DFT results

VMo3 (Immm), (010) surface, 8.7 Å film by r2SCAN meta-GGA => avg. NN distance r_NN 2.619 Å, slab thickness between the outermost nuclei 6.465 Å, shortest nearest-neighbor distance 2.591 Å
Ir3Ni (P-6m2, hexagonal), (11-20) surface, 8.1 Å thick layer by r2SCAN meta-GGA => avg. NN distance r_NN 2.514 Å, slab thickness between the outermost nuclei 6.497 Å, shortest nearest-neighbor distance 2.468 Å
ScCuSe2 (P3m1), (11-20) surface, 15.5 Å film by HSE06 hybrid DFT => avg. NN distance r_NN 2.461 Å, slab thickness between the outermost nuclei 14.05 Å, shortest nearest-neighbor distance 2.373 Å
TaIrSi (Pnma, orthorhombic), (110) surface, 6.5 Å thick layer by r2SCAN meta-GGA => avg. NN distance r_NN 2.413 Å, slab thickness between the outermost nuclei 5.579 Å, shortest nearest-neighbor distance 2.256 Å
Zr2CrZn (P4/mmm, tetragonal), (110) surface, 4.6 Å thick layer by r2SCAN meta-GGA => avg. NN distance r_NN 2.718 Å, slab thickness between the outermost nuclei 2.478 Å, shortest nearest-neighbor distance 2.679 Å
NiAuIn2 (P-3m1), (11-20) surface, 4.2 Å film by r2SCAN meta-GGA => avg. NN distance r_NN 2.562 Å, slab thickness between the outermost nuclei 2.087 Å, shortest nearest-neighbor distance 2.548 Å
SrMg2Ag (Cmcm), (001) surface, 16.9 Å film by r2SCAN meta-GGA => avg. NN distance r_NN 2.934 Å, slab thickness between the outermost nuclei 15.68 Å, shortest nearest-neighbor distance 2.774 Å
PtPd2Cu (Cmcm, orthorhombic), (001) surface, 5.7 Å thick layer by r2SCAN meta-GGA => avg. NN distance r_NN 2.625 Å, slab thickness between the outermost nuclei 3.894 Å, shortest nearest-neighbor distance 2.544 Å
BaCa2Mg, (110) thin film, around 12 Å in thickness, indices relative to the ordered structure's axes, outermost Ca exchanged for La by DFT (PBEsol) => avg. NN distance r_NN 3.396 Å, thickness d from the bottommost to the topmost atom 9.360 Å, nearest-neighbour separation between a substitutional atom and the host film 3.278 Å
TiNb2 (I4/mmm, tetragonal), (100) surface, 11.4 Å thick layer by r2SCAN meta-GGA => avg. NN distance r_NN 2.761 Å, slab thickness between the outermost nuclei 9.618 Å, shortest nearest-neighbor distance 2.704 Å
Hf2TaS5Te (Cm, monoclinic), ultrathin sheet, layer count 1 by r2SCAN+D3(BJ) => avg. NN distance r_NN 2.536 Å, thickness d from the bottommost to the topmost atom 3.446 Å, length of lattice vector a 3.585 Å, b lattice parameter 18.68 Å
LaAs2 (P21/c, monoclinic), (001) surface, 20.3 Å thick layer by HSE06 hybrid DFT => avg. NN distance r_NN 2.666 Å, slab thickness between the outermost nuclei 18.62 Å, shortest nearest-neighbor distance 2.470 Å
MgHfO3 (R-3, rhombohedral), (10-11) surface, 8.7 Å thick layer by HSE06 hybrid DFT => avg. NN distance r_NN 1.964 Å, slab thickness between the outermost nuclei 8.060 Å, shortest nearest-neighbor distance 1.881 Å
Th2NSbO, (100) thin film, ≈10 Å thick, Th → Hf substitution at the outermost Th sites by DFT (PBEsol) => avg. NN distance r_NN 2.360 Å, thickness d from the bottommost to the topmost atom 7.820 Å, nearest-neighbour separation between a substitutional atom and the host film 1.972 Å
LaCu2InGe (P4/nmm, tetragonal), (100) surface, 6.4 Å thick layer by r2SCAN meta-GGA => avg. NN distance r_NN 2.593 Å, slab thickness between the outermost nuclei 4.429 Å, shortest nearest-neighbor distance 2.333 Å
HfTa2Mn3 (P4/mmm, tetragonal), (110) surface, 4.3 Å thick layer by r2SCAN meta-GGA => avg. NN distance r_NN 2.551 Å, slab thickness between the outermost nuclei 2.413 Å, shortest nearest-neighbor distance 2.510 Å
Hf5Fe4Pd (P4/mmm, tetragonal), (101) surface, 12.1 Å thick layer by r2SCAN meta-GGA => avg. NN distance r_NN 2.607 Å, slab thickness between the outermost nuclei 11.15 Å, shortest nearest-neighbor distance 2.445 Å
Cs2KRhCl6 (Fm-3m), (110) surface, 11.2 Å film by HSE06 hybrid DFT => avg. NN distance r_NN 2.661 Å, slab thickness between the outermost nuclei 10.73 Å, shortest nearest-neighbor distance 2.318 Å
FeCo6Ni2 (Immm, orthorhombic), (001) surface, 10.5 Å thick layer by r2SCAN meta-GGA => avg. NN distance r_NN 2.434 Å, slab thickness between the outermost nuclei 9.011 Å, shortest nearest-neighbor distance 2.426 Å
In2Sn (C2/m, monoclinic), (001) surface, 6.5 Å thick layer by r2SCAN meta-GGA => avg. NN distance r_NN 3.079 Å, slab thickness between the outermost nuclei 4.704 Å, shortest nearest-neighbor distance 3.061 Å
ScFe4P2 (P42/mnm, tetragonal), (001) surface, 8.8 Å thick layer by DFT (PBEsol) => avg. NN distance r_NN 2.286 Å, slab thickness between the outermost nuclei 7.250 Å, shortest nearest-neighbor distance 2.208 Å
RhPt5 (P4/mmm, tetragonal), (110) surface, 3.9 Å thick layer by r2SCAN meta-GGA => avg. NN distance r_NN 2.671 Å, slab thickness between the outermost nuclei 1.909 Å, shortest nearest-neighbor distance 2.587 Å
CoPt2 (I4/mmm, tetragonal), (110) surface, 3.8 Å thick layer by r2SCAN meta-GGA => avg. NN distance r_NN 2.547 Å, slab thickness between the outermost nuclei 1.853 Å, shortest nearest-neighbor distance 2.547 Å
HfSe (I41md, tetragonal), (100) surface, 10.6 Å thick layer by r2SCAN meta-GGA => avg. NN distance r_NN 2.665 Å, slab thickness between the outermost nuclei 9.297 Å, shortest nearest-neighbor distance 2.553 Å